Computed values

CuAu-ordered GaAlAs2, Ru_Al defect, ordered alloy by G0W0@r²SCAN + r²SCAN relaxation energies (remark: less sure for a partly filled d or f shell; not converged with the cell's size; not checked against measurements) => transition level above valence band (+1/0) 1.01 eV
zinc-blende GaAs in F-43m, vacancy on As's site, charge +1, no free-carrier scattering, 1e20 defects/cm³, 300 K, relaxation-time approximation by r²SCAN + T-matrix and Boltzmann transport (remark: this method missed its lab check on dopants that give free carriers; the defect's scattering is probably a little low; a lower structure may have been missed; this charge state may not be the stable one) => phonon frequency (below which 50% of the heat is carried) 1.1 THz, phonon mean free path (below which 50% of the heat is carried) 200 nm